Simulation summary

compound & case & method & remark & effective correlation energy U_eff at charge state -1 [eV] \\
\hline
O_i near the SiO$_2$/4H-SiC(11$\bar{2}$0) interface & 7.4 Å into 4H-SiC from interface 2, bonded to 1 C + 2 Si at charge +2 and to 4 Si at charge -2 & r²SCAN & one site in one model; its depth differs with its charge; the same calculation in HSE06 missed its lab check & -1.84 \\